Calculated properties

DFT (PBEsol) gives Cl$_{S}$ in WSTe (space group F$\bar{4}$3m, #216) (1 in 16) a substitution energy of 0.52 eV. DFT (PBEsol) gives Ta$_{V}$ (9-fold site) in V$_{3}$Al (space group P4/mmm, #123) (8.33% Ta) an electronic density of states near the Fermi level (within about 0.4 eV) of 0.832 states/eV per atom. r2SCAN meta-GGA gives Mg$_{4}$Zr$_{8}$In$_{19}$Pb (space group Cm, #8) a lattice parameter a of 12.58 angstrom, a length of lattice vector b of 8.894 angstrom and a c lattice constant of 12.61 angstrom. r²SCAN+D3(BJ) gives Ca substituting for Rb in CsRb2MgBr5 (space group Immm) (1 in 8) (remark: doubtful) a total spin magnetic moment of the cell of 0.250 Bohr magnetons and a max. atomic spin moment m$_{s}$ of 0.048 Bohr magnetons. DFT (PBEsol) predicts that Nb$_{4}$AlGeC$_{2}$ (space group P$\bar{6}$m2, #187) has a formation energy of -0.60 eV/atom. BEEF-vdW predicts that a (11$\bar{2}$0) slab of HgInPSe (space group R3m, #160) (6.3 Å film) has a computed direct band gap of 1.038 eV. DFT-LDA gives Ni$_{Pt}$ in Y$_{3}$IrPtAgIn$_{3}$ (space group P3, #143) (1 in 6) an electronic density of states near the Fermi level (within about 0.4 eV) of 0.565 states/eV per atom. HSE06 hybrid DFT gives V$_{Zr}$ (q = 0) in La$_{3}$ZrO (space group Pm$\bar{3}$m, #221) (40-atom cell) an electronic density of states near the Fermi level (within about 0.4 eV) of 0.798 states/eV per atom. WC predicts that a film, in (100) orientation, of Au$_{4}$Cu$_{5}$Zn (about 13 Å thick (on the ordered crystal's own axes), with Pt for the outermost Au) has an electronic density of states near the Fermi level (within about 0.2 eV) of 0.320 states/eV per atom. MS1 predicts that a (1 0 1) slab of Y$_{6}$In$_{3}$O$_{2}$ (space group I4/mmm, #139) (9.1 Å film) has a computed E$_{gap}$ of 0.00 eV. HSE06 hybrid DFT gives V$_{Pd}$ (q = 0) (14-fold site) in Pd$_{3}$Au$_{2}$In$_{2}$ (space group R$\bar{3}$m, #166) (28-atom cell, from the pure elements) (remark: doubtful: it includes the strain energy of another functional's geometry) a formation energy of 1.40 eV. DFT (PBEsol) predicts that HfTiSi (space group Pnma, #62) has an electronic density of states near the Fermi level (within about 0.4 eV) of 0.946 states/eV per atom. MS2 predicts that Al substituting for In in SrMg5In2 (space group Immm) (1 in 6) (remark: doubtful: it includes the strain energy of another functional's geometry) has a substitution energy of 0.37 eV. r2SCAN meta-GGA predicts that Zn substituting for Ag (site 1 of 7) in Au3Ag7In2 (space group P3m1) (1 in 28) (remark: doubtful) has a substitution energy of -0.02 eV. DFT (PBEsol) predicts that LiFeSnPbO$_{6}$ (space group R3, #146) has a net magnetization of 0.15 μ_B/atom. MS-PBEl gives V$_{Mo}$ (q = 0) (next to 2 Mo and 6 Ta) in Ta$_{2}$Mo$_{5}$ (space group R$\bar{3}$m, #166) (28-atom cell) an electronic density of states near the Fermi level (within about 0.4 eV) of 0.604 states/eV per atom. HISS gives the (101) surface of CaMg2Cu4 (space group I4/mcm) (11.1 Å film) a vacuum work function of 3.59 eV. HSE06 hybrid DFT gives Cu$_{2}$ZnAl$_{2}$ (space group Pmmn, #59) a computed E$_{gap}$ of 0.00 eV. HSE06 hybrid DFT predicts that Cs$_{2}$Li$_{2}$TiSe$_{4}$ (space group C222, #21) has a median ħω of optical transitions of 6.702 eV. r2SCAN meta-GGA predicts that V$_{Cu}$ (q = 0) (next to 5 Ag and 7 Cu) in Ag$_{3}$Cu$_{4}$ (space group P1, #1) (35-atom cell) has a mean radial shift ⟨Δr⟩ of the defect's first neighbours (negative if inward) of -0.022 angstrom and a maximum atomic displacement in the host lattice of 0.141 angstrom. HISS gives WMoS$_{2}$Te$_{2}$ (space group P2/m, #10) a computed direct band gap of 1.761 eV. r2SCAN meta-GGA gives a (0 0 1) slab of NbNi$_{4}$P$_{2}$ (space group P4$_{2}$/mnm, #136) (3.5 Å film) an E$_{surf}$ of 2.11 J/m^2. r2SCAN meta-GGA predicts that V$_{Hf}$ (q = 0) (site 1 of 2) in ScIn$_{2}$Hf$_{4}$N$_{7}$ (space group C2/m, #12) (28-atom cell) has an electronic density of states near the Fermi level (within about 0.4 eV) of 0.169 states/eV per atom. HISS+SOC gives a film, in (001) orientation, of ZrS$_{2}$ (about 13 Å thick) an ionization potential (IP) of 6.78 eV.